We ran r2SCAN on a single N atom inserted into amorphous Ta₄N₅ (in one simulation cell, at the highest saddle point of the most favorable long-range diffusion path, 1.87, 1.93 and 2.06 Å from neighboring Ta atoms, excluding zero-point energy) (remark: not checked against measurements; an unconverged hop may be higher; exchange with the host's own atoms wasn't searched, and may be easier; for H in metallic glasses such barriers are mostly above the measured ones; a learned potential made the glass) and found that its permeation activation energy (per atom, referenced to gas-phase N₂) is 1.99 eV. We ran r2SCAN on the Oᵢ-Hf_In associate in IGZO (InGaZnO₄) [P2/m] (cations ordered, energetically most favourable configuration at each charge) (remark: one charge would lose its carrier to a band; not checked against measurements) and found that its (2+/+) charge transition level above the VBM is -0.36 eV, its d(ET − EV)/dp, +2/+1 level is -28 meV/GPa and its pressure coefficient of the depth of the (+2/+1) charge transition level below the conduction band edge is 48 meV/GPa. When the ligand transfer F* + SiCl2(CH3)2 → Cl* + SiFCl(CH3)2, which hands Cl to a top Si atom (originally bonded to 3 O and 1 F) on α-cristobalite SiO₂(101) at a surface fluorine density of 4.9 nm⁻² (1.63 nm^2 surface supercell) is calculated with ωB97M-V//r2SCAN+rVV10 with a CCSD(T) cluster correction (remark: r2SCAN+rVV10 missed its lab check on barriers), the forward activation barrier starting from the adsorbed reactant is 2.10 eV, the transition state energy with respect to the separated reactants is 1.68 eV, the reverse activation barrier relative to the adsorbed products is 1.92 eV and the overall activation energy with desorption included, taken as the largest climb from any state to a later one is 2.10 eV. When bis(acetylacetonato)dioxomolybdenum adsorbed on a full inhibitor layer of bis(dimethylamino)dimethylsilane (bound by SiMe2(NMe2)2 → SiC6H17N2* + ½ H2; 2.0 per nm²) on clean Mo(110) (1.54 nm² slab cell, gas phase at 10 Pa) is calculated with transition-state theory on r2SCAN+rVV10 (remark: not checked against measurements; it binds more strongly between the inhibitors; the adsorbed precursor is ionized, so this holds only at about one per cell; with estimated vibrations), the log₁₀ of the equilibrium fractional surface coverage of the undissociated molecule at 250 °C, reactions excluded is -3.8. When an O vacancy with added NH near the interface of amorphous Al2O3 on bixbyite In2O3(001) (distance from interface 1 into the amorphous Al₂O₃: 0.1 Å) is calculated with r2SCAN (remark: one site in one model; shallow levels aren't counted), the stable defect charge at EF = 0, with EF measured from the VBM of bixbyite In₂O₃ is 1 e and the net charge of the most stable defect state when EF coincides with EC of bixbyite In₂O₃ is 0.00 e. When La,Gd-codoped polar orthorhombic (Pca2_1) ZrO₂ with La on 3.12% and Gd on 3.12% of the cation sites and compensating vacancies on 1.56% of the O sites (zero stress, single Zr₃₀LaGdO₆₃ SQS, homogeneous polarization switching via Pbcm, O ions crossing the cation planes) is calculated with LDA (remark: not checked against measurements), the transition-state energy for polarization switching, relative to the initial polar state is 123.5 meV per formula unit, the energy offset of the reversed-polarization state from the starting state, without dopant migration is -3.1 meV per formula unit and the ferroelectric polarization Ps along c, half of the total reversal 2P_s is 65.3 μC/cm2. When B20 BeAu (geometry optimized at the r²SCAN level) is calculated with LAK, the ρλ at constant λ is 13.4 ×10⁻¹⁶ Ω m². When the reaction O-H* + MoCp2H2 → O-MoH2(C5H5)* + CpH (MoCp2H2 = bis(cyclopentadienyl)dihydridomolybdenum) on OH-terminated amorphous Al₂O₃ (7.2 OH nm⁻²) (simulation cell cross-section 1.11 nm²) is calculated with r2SCAN+rVV10 (remark: not checked against measurements; one patch of a glass that a learned potential made; the slab has a lower form), the ΔE, separated reactants → adsorbed products is -0.05 eV, the reaction energy between isolated reactants and isolated products is 0.65 eV and the desorption energy of the gaseous by-product is 0.71 eV. When an O atom (bonded to 3 Ga; 3.09 Å from the defect) at an O vacancy holding one H (charge -1; as H on metal; the missing O was bonded to 3 Ga; nearest metals Ga at 1.1 Å, Ga at 1.6 Å, Ga at 2.5 Å, Ga at 3.1 Å and Ga at 3.4 Å) in amorphous Ga₂O₃ is calculated with r2SCAN (remark: not checked against measurements; a learned potential made the glass; metals trap two of the electrons, and in HSE06 such forms are almost never as stable as charge +1; without the cell's charged background, about 0.2 eV higher per unit of positive charge; with the core hole its sign may differ), the initial-state O 1s core-level binding energy shift relative to the O average in the defect-free film is 0.39 eV and the O 1s binding energy shift without final-state effects, relative to the same atom in the absence of the defect is 0.26 eV. We ran harmonic transition-state theory on optB88-vdW//rev-vdW-DF2 on the reaction TiCpCl* → Ti(Cp)* + Cl* on Al-terminated γ-TiAl(110) (remark: the same calculation in rev-vdW-DF2 missed its lab check on barriers) and found that its log10(kf/s⁻¹) at 200 °C is 8.3, its log10(kf/s⁻¹) at 300 °C is 9.1, its log10(kf/s⁻¹) at 400 °C is 9.7 and its 300 °C reverse rate constant per site at unit coverages, log10(k/s⁻¹) is 10.5. We ran HSE06-D3(BJ)//r2SCAN+rVV10 with a CCSD(T) cluster correction on the reaction Si2H6(g) → SiH3* + SiH3* (dissociative adsorption; SiH3 goes to the P atom and SiH3 to the Si atom) at the two atoms of one dimer (bare Si and bare P) on hydrogen-passivated (2×1) reconstruction of the silicon (001) surface, outside the reaction site (periodic surface cell, 2.36 nm²) (remark: r2SCAN+rVV10 missed its lab check on barriers) and found that its surface reaction barrier from the adsorbed reactant, E_act is 0.73 eV, its ETS relative to separated reactants is 0.20 eV and its effective energy barrier (largest climb from any state to any later state on the path) is 0.73 eV. When the gas-phase reaction Ga(nPr)Cl2 → GaCl2 + nPr is calculated with a collision-limit estimate on r2SCAN-D4//PBE0-D3(BJ) (remark: not checked against measurements), the log10 of the upper limit to the high-pressure-limit rate constant (s⁻¹) at 200 °C is -11.0, the log10 of the upper limit to the high-pressure-limit rate constant (s⁻¹) at 300 °C is -5.6 and the log10 of the upper limit to the high-pressure-limit rate constant (s⁻¹) at 400 °C is -1.9.